Simulation summary

## β-Si3N4(0001) surface with 6.0 NH2 groups and 6.0 NH groups per nm², etch step (*N)2(*NH)Si(SH) + H2O(g) → (*N)2Si(OH)(SH)···*NH2 (H2O adding across the Si-N back bond (to *NH)), 1.50 nm² surface cell
HSE06-D3(BJ)//r2SCAN+rVV10 with a CCSD(T) cluster correction results
remark: r2SCAN+rVV10 missed its lab check on barriers
activation energy E_a with respect to the adsorbed reactant state: 2.03 eV
ΔE_TS vs. isolated reactants: 1.64 eV
activation energy of the reverse reaction: 0.82 eV

## MoP (space group P-6m2), free-standing 0.48 nm diameter [0001] nanowire, 4 atoms per repeat, as Mo2P2
RPBE on rescaled r2SCAN geometries results
remark: partly reconstructed from the ideal cut
broadened density of states at the Fermi level (E_F in the band gap): 0.0022 states/(eV atom)

## the gas-phase dissociative ionization e⁻ + SrH → Sr + H⁺ + 2 e⁻
PBE0-D3(BJ)//ωB97X-D3(BJ) results
remark: not checked against measurements
thermochemical threshold at 0 K: 15.39 eV

## interstitial C at the 52.2° Σ75 asymmetric GB in bcc W with (3 -4 0)/(2 -11 10) planes, ML-potential energy ranking 2 of 135 (1 = lowest energy), solute loading 0.66 atoms per nm²
r²SCAN results
minimum C-W internuclear distance: 2.16 angstrom
Bader-analysis charge state of the carbon solute (negative = electrons gained): -1.58 e
V_Vor of solute C: 11.1 Å3

## amorphous SiO2 with 4.1 OH per nm², reaction O-H* + BCl3 → O-BCl2* + HCl, 1.45 nm² cell, gas at 10 Pa
transition-state theory on r2SCAN+rVV10 results
remark: not checked against measurements; one patch of a glass that a learned potential made; the slab has a lower form
Arrhenius activation energy for product desorption into the gas phase at 250 °C: 0.32 eV
log10 of the pre-exponential factor for product desorption in s⁻¹ at 250 °C: 15.4
decadic logarithm of the rate constant for release of the gaseous product from the surface in s⁻¹ at 250 °C: 12.3

## aqueous cleavage of the Si-C bond of Si(OH)3-CH2OH (a cluster model of a low-k film, as made or after a plasma) by HF2⁻, microsolvated by 3 extra waters, 1 mol/L etchant, associative route
r2SCAN-D4/SMD//B3LYP-D4 results
remark: this method missed its lab check; the change with temperature is unreliable; B3LYP-D4 and ωB97M-V disagree, so the saddle may be misplaced
lg(k/s⁻¹) per bond from Eyring theory at 80 °C and c(etchant) = 1 mol/L: -6.6

## amorphous phase of In-Ga-Zn-O with 2:1:1 cation stoichiometry, O atom (bonded to 2 In and 1 Ga; 2.84 Å from the defect) at an O vacancy holding one H (charge -1; as H on metal; the missing O was bonded to 2 In and 1 Ga; nearest metals Ga at 1.5 Å, In at 1.7 Å, In at 2.3 Å, Ga at 3.8 Å and In at 3.9 Å)
r²SCAN results
remark: such values missed their lab check; a learned potential made the glass; metals trap two of the electrons, and in HSE06 such forms are almost never as stable as charge +1
nuclear quadrupole coupling constant C_Q of ¹⁷O: 5.60 MHz
asymmetry parameter of the nuclear quadrupole interaction: 0.66

## an O vacancy in a stack of amorphous Al2O3 between W(110) electrodes with 6.2 more O per nm², 3.6 Å from the electrode's outer plane at interface 2, in the amorphous Al2O3, at a site bonded to 3 Al, 8.8×10¹³ per cm²
HSE06 results
remark: one site in one model; only metastable here; not checked against measurements
formation energy at the metal gate Fermi level, chemical potential from O2 molecules: 6.60 eV
ΔE_scav for O from this site to an interstitial position in the bulk-like part of the electrode (< 0 favourable): 7.36 eV
energy to move O from this site to the nearer interface (negative if favorable): 2.71 eV

## freestanding HfO2 membrane with (111) faces and 5 cation layers, derived from the monoclinic P21/c polymorph, pristine surface
r2SCAN+rVV10 results
remark: not checked against measurements; the k-mesh can miss a band edge
electron affinity measured from the bulk E_C to the mean of the two surface vacuum levels: 2.81 eV

## amorphous InGaZnO4 (a-InGaZnO4), O atom (neighbours Ga at 1.82 Å (which has 4 O), Ga at 1.84 Å (4 O), Zn at 2.05 Å (6 O); 2.88 Å from the defect) at an O vacancy (charge 0; the missing O was bonded to 2 Ga and 1 Zn; nearest metals Ga at 1.1 Å, Zn at 2.1 Å, Ga at 2.8 Å, Ga at 3.0 Å and Ga at 3.2 Å)
r2SCAN ΔSCF results
remark: not checked against measurements; a learned potential made the glass
O 1s chemical shift in binding energy, referenced to the average of all O sites in the defect-free film: 0.12 eV

## amorphous In-Ga mixed oxide with a molar In-to-Ga ratio of 1:1, O atom (bonded to 4 In and 1 Ga; 3.11 Å from the defect) at an O vacancy holding one H (charge -1; as H on metal; the missing O was bonded to 4 In; nearest metals In at 2.1 Å, In at 2.3 Å, In at 2.3 Å, In at 2.6 Å and Ga at 3.1 Å)
r²SCAN results
remark: not checked against measurements; a learned potential made the glass; it may ionize in a larger cell; metals trap two of the electrons, and in HSE06 such forms are almost never as stable as charge +1; without the cell's charged background, about 0.2 eV higher per unit of positive charge; with the core hole its sign may differ
initial-state O 1s core-level shift (CLS) from the mean O binding energy in the defect-free film: -0.42 eV
initial-state chemical shift of the O 1s XPS binding energy from the same atom's defect-free value: -0.10 eV

## OF + F⁻ channel of DEA to gaseous OF2
B2GP-PLYP-D3(BJ)//ωB97X-D3(BJ) results
remark: not checked against measurements
thermochemical threshold at 0 K: -1.88 eV

## amorphous phase of In-Ga-Zn-O with 1:2:1 cation stoichiometry, In atom (bonded to 6 O; 3.40 Å from the defect) at an O vacancy holding two H (charge +2; as one H on metal and a hydroxyl; the missing O was bonded to 1 In, 2 Ga and 1 Zn; nearest metals Ga at 1.7 Å, Ga at 2.2 Å, In at 2.4 Å, Zn at 2.5 Å and Zn at 3.6 Å)
HSE06 on r2SCAN geometries results
remark: such values missed their lab check, which had only other elements; a learned potential made the glass
¹¹⁵In C_Q: -256 MHz

## amorphous phase of In-Ga-Zn-O with 1:3:2 cation stoichiometry, O atom (bonded to 1 In and 2 Ga; 2.54 Å from the defect) at an O vacancy holding one H (charge -1; as H on metal; the missing O was bonded to 1 In and 2 Ga; nearest metals Ga at 1.5 Å, Ga at 1.7 Å, In at 2.7 Å, Zn at 3.1 Å and In at 3.5 Å)
r²SCAN results
remark: such values missed their lab check; a learned potential made the glass; metals trap two of the electrons, and in HSE06 such forms are almost never as stable as charge +1
nuclear quadrupole coupling constant C_Q of ¹⁷O: 4.95 MHz
asymmetry parameter of the nuclear quadrupole interaction: 0.34

## gaseous GeH2(SMe2), name: (dimethyl sulfide)dihydridogermanium
ωB97M-V//ωB97X-D3(BJ) results
Ge 4p contribution to the hole orbital after ionisation without geometry relaxation: 58 %
Ge 4s contribution to the hole orbital after ionisation without geometry relaxation: 22 %
H 1s contribution to the hole orbital after ionisation without geometry relaxation: 14 %
root-mean-square orbital radius r_rms of the electron removed by vertical ionization: 1.8 angstrom

## single strontium adatom on suspended monolayer TiS2 (1T polytype) without defects
rev-vdW-DF2 on r2SCAN+rVV10 geometries results
remark: the same calculation in r2SCAN+rVV10 missed its lab check
binding strength at the deepest site, measured from the isolated atom (positive if bound): 4.51 eV
ΔE_TS for atom permeation, referenced to the gas-phase atom: 0.46 eV